{"compound": "Fe2PtNi", "space_group": "R-3m, rhombohedral", "system": "(11-20) face, 3.9 Å thick layer", "method": "HSE06", "near-Fermi-level density of states (DOS, window half-width ≈ 0.2 eV) [states/eV per atom]": 0.283, "spin polarisation in the vicinity of the Fermi level [%]": -13.99, "largest on-site spin moment [μB]": 3.348}
{"compound": "Ag4Cu5", "system": "(001) film, about 12 Å thick ({531} on the underlying cubic axes), with Rh for the outermost Ag", "method": "HSE06", "near-Fermi-level density of states (DOS, window half-width ≈ 0.2 eV) [states/eV per atom]": 0.284}
{"compound": "Hf2PdGe2", "space_group": "P4/mbm, tetragonal", "method": "r2SCAN", "near-Fermi-level density of states (DOS, window half-width ≈ 0.2 eV) [states/eV per atom]": 0.372}
{"compound": "Co2Pd6Ni", "space_group": "Fmmm, orthorhombic", "system": "(100) face, 7.6 Å thick layer", "method": "LDA", "near-Fermi-level density of states (DOS, window half-width ≈ 0.2 eV) [states/eV per atom]": 1.396, "spin polarisation in the vicinity of the Fermi level [%]": -74.60, "largest on-site spin moment [μB]": 2.107}
{"compound": "Ru4Ir5", "space_group": "I4/mmm, tetragonal", "system": "(100) face, 8.1 Å thick layer", "method": "HSE06", "near-Fermi-level density of states (DOS, window half-width ≈ 0.2 eV) [states/eV per atom]": 0.805}
{"compound": "ScZrAl", "space_group": "I4mm, tetragonal", "method": "HSE06", "near-Fermi-level density of states (DOS, window half-width ≈ 0.2 eV) [states/eV per atom]": 0.559, "⟨vF⟩ [10⁵ m/s]": 4.476}
{"compound": "Co2AgAl3", "space_group": "P4/mmm, tetragonal", "method": "r2SCAN", "near-Fermi-level density of states (DOS, window half-width ≈ 0.2 eV) [states/eV per atom]": 0.493}
{"compound": "Ti2MoC3", "space_group": "Pnma, orthorhombic", "system": "(001) face, 4.6 Å thick layer", "method": "PBEsol", "remark": "doubtful", "near-Fermi-level density of states (DOS, window half-width ≈ 0.2 eV) [states/eV per atom]": 0.613}